{"formula": "AgYSrSTe2", "sg": "Cmcm, orthorhombic", "xc": "HISS", "average electron effective mass [m0]": 0.45}
{"formula": "HgCsBrI2", "sg": "P21/m, monoclinic", "xc": "HISS", "average electron effective mass [m0]": 0.50}
{"formula": "MgBrAt", "sg": "C2/m", "xc": "HSE06+D3", "average electron effective mass [m0]": 0.22}
{"formula": "BeZn3Se2S2", "sg": "Cmm2", "xc": "PBEsol", "average electron effective mass [m0]": 0.19}
{"formula": "K2TeBr4I2", "sg": "C2/m, monoclinic", "xc": "r²SCAN", "average electron effective mass [m0]": 0.61}
{"formula": "ScIn2N3", "sg": "P-3m1", "xc": "r2SCAN+D3(BJ)-ATM", "average electron effective mass [m0]": 0.18}
{"formula": "BiSbSe3", "sg": "Pmn21, orthorhombic", "case": "isolated sheet, 1-layer-thick film", "xc": "LDA", "average electron effective mass [m0]": 0.13}
{"formula": "Al4AsSb3", "sg": "P3m1, trigonal", "xc": "HSE06", "average electron effective mass [m0]": 0.14}
{"formula": "NiO2", "sg": "P63mc", "case": "sheet, 2 layers", "xc": "rVV10", "average electron effective mass [m0]": 0.91}
{"formula": "scheelite YLiF4", "xc": "r²SCAN", "average electron effective mass [m0]": 0.64}
{"formula": "Mn2MgO8", "sg": "P-3m1, trigonal", "xc": "r2SCAN+D3(BJ)", "average electron effective mass [m0]": 3.09}
{"formula": "In5Sb2PS3", "sg": "Pmm2", "xc": "r²SCAN", "average electron effective mass [m0]": 0.12}
{"formula": "LiH2N", "sg": "C2/c, monoclinic", "case": "isolated sheet, N = 2 layers", "xc": "rVV10", "average electron effective mass [m0]": 0.58}
{"formula": "TlLi2Cl3", "sg": "P-4m2, tetragonal", "xc": "PBEsol", "average electron effective mass [m0]": 0.45}
{"formula": "β-As2Te3", "sg": "R-3m", "xc": "MVS", "average electron effective mass [m0]": 0.16, "measured": "As2Te3 (C2/m): electron mass = 0.36 m_e (300 K)"}
{"formula": "Be2Si2As3P", "sg": "Pm, monoclinic", "xc": "rSCAN", "average electron effective mass [m0]": 0.33}
{"formula": "Cu3CaSi4O12", "sg": "Im-3, cubic", "xc": "LDA", "average electron effective mass [m0]": 6.02}
{"formula": "InAlMgTe4", "sg": "Ama2, orthorhombic", "xc": "PBEsol", "average electron effective mass [m0]": 0.16}
{"formula": "Sr3BaSeTe3", "sg": "Amm2, orthorhombic", "xc": "HSE06", "remark": "doubtful", "average electron effective mass [m0]": 0.36}
{"formula": "TaMg2N3", "sg": "C2/m, monoclinic", "xc": "r²SCAN", "average electron effective mass [m0]": 0.41}
{"formula": "B5P2AsSb2", "sg": "R3m", "xc": "r²SCAN", "average electron effective mass [m0]": 0.30}
{"formula": "Na2RbSbO4", "sg": "I-42m, tetragonal", "xc": "r²SCAN", "average electron effective mass [m0]": 0.46}
{"formula": "Ag4Y4Se3STe4", "sg": "Pm, monoclinic", "xc": "r2SCAN+D3(BJ)", "remark": "doubtful", "average electron effective mass [m0]": 0.59}
{"formula": "LiCN4H2O", "sg": "P-1", "xc": "r2SCAN+D4", "remark": "doubtful", "average electron effective mass [m0]": 4.97}